Simulation summary

tetragonal BaTiO3(110)/tetragonal SnO2(100) / r²SCAN+rVV10 / interfacial work of separation 1.50 J/m^2 / shortest nearest-neighbour distance across the interface 2.01 Å / interfacial dipole shift -1.80 eV
cubic Sc3InN(100)/orthorhombic PtGeSe(010) interface / r²SCAN+rVV10 with HSE06 band edges (remark: this method failed a lab check: a barrier's change between two metals on one substrate) / Schottky barrier Φn 0.499 eV / Schottky barrier Φp 0.399 eV
ZrS3 on TeO2 / HSE06 with r²SCAN's spin-orbit shift / theoretical bandgap of the bottom layer 3.67 eV / theoretical bandgap of the top layer 2.01 eV
trigonal GeO2(10-10)/anosovite-type Ta3N5(110) / r²SCAN+rVV10 with HSE06 band edges / VBO (film − the substrate) -2.44 eV / CBO (film − the substrate) 0.754 eV
A-Nd2O3(0001)/cubic NaF(100) / r²SCAN+rVV10 with HSE06 band edges (remark: 4f levels left out) / VBO (film − the substrate) 2.58 eV / CBO (film − the substrate) -0.984 eV
Pm-3m TbMg(100) on I-4 ZnGa2S4(100) / r²SCAN+rVV10 (remark: this method failed a lab check: work of separation) / interfacial work of separation 3.25 J/m^2
P4/nmm PrOBr(001) on P4/nmm SnO(001) / r²SCAN+rVV10 with HSE06 band edges (remark: 4f levels left out) / VBO (film − the substrate) -3.59 eV / CBO (film − the substrate) 1.55 eV
Cu(111) deposited on ZnO(10−10) / r²SCAN+rVV10 / interfacial distance 2.05 Å